Computed values

In the lab, undoped Mg2SiO4 (forsterite, Pnma) shows a band gap of 8.7 eV (300 K, normal-incidence specular reflectance). Within RPBE, a Sn-on-Si substitution in cubic Mg$_2$SiO$_4$ (magnesium orthosilicate) (Fd$\bar{3}$m) (1/8 substitution) is found to have a theoretical width of the largest electronic gap close to E$_F$ of 3.835 eV and a theoretical HOMO-LUMO energy gap ΔE$_{HL}$ of 3.835 eV.

An Al-on-C substitution in calcite calcium carbonate (16.7% Al-doped) was studied in GGA-PBEsol, where its theoretical width of the largest electronic gap close to E$_F$ equals 4.786 eV and its theoretical HOMO-LUMO energy gap ΔE$_{HL}$ equals 0.000 eV.

monoclinic C$_2$HfSi (Cm) was studied in AM05, where its theoretical width of the largest electronic gap close to E$_F$ equals 0.787 eV and its theoretical HOMO-LUMO energy gap ΔE$_{HL}$ equals 0.787 eV.

An O-on-N substitution (next to 3 Ge) in hexagonal Ge$_3$N$_8$Si$_3$ (P$\bar{6}$) (12.5% O-doped) was studied in PBE+D3(BJ), where its theoretical width of the largest electronic gap close to E$_F$ equals 2.082 eV and its theoretical HOMO-LUMO energy gap ΔE$_{HL}$ equals 0.000 eV.